Computed values

crystal, system, method, remark, "E_TS − E_IS, with the reactants adsorbed separately as the initial state [eV]"
reaction Ir(EtCp)(chd)* + O* → Ir(EtCp)* + cyclo[CH(O)CHCH2CH2CHCH]* on Ir(111) precovered with 7.4 O per nm², "1.61 nm² cell, chd: 1,3-cyclohexadiene", rev-vdW-DF2, "this method missed its lab check on clean surfaces' barriers; includes a transfer of charge that depends on the cell, and is probably overstated; an adsorbed state may be short-lived; DFT didn't follow the whole path", 1.39
reaction Ru(cymene)(chd)* + O* → Ru(cyclo[C(CH(CH2)(CH3))CHCHC(CH3)CHCH])(chd)* + OH* on Ru(10-15) precovered with 5.9 O per nm², "1.69 nm² cell, chd: 1,3-cyclohexadiene, cymene: p-cymene", rev-vdW-DF2, "this method missed its lab check on clean surfaces' barriers; the layer rearranges into a higher form than its reference, and a lower one may exist; an adsorbate's ring lies on the surface, and has nearly left its metal; an adsorbed state may be short-lived; it may split as it lands; the barrier may be far too high, as the path may not begin at the reactant's lowest pose; the search may have missed a lower arrangement of the layer", 1.73